{"compound": "TaTiN2", "space_group": "P-6m2", "method": "GGA-PBE", "density of states within about 0.4 eV of the Fermi level [states/eV per atom]": 0.406, "spin polarisation near the Fermi level [%]": -22.16, "largest spin moment on one atom [μB]": 0.420, "energy relative to the Imm2 order with 62% unlike pairs [meV/atom]": -17.42}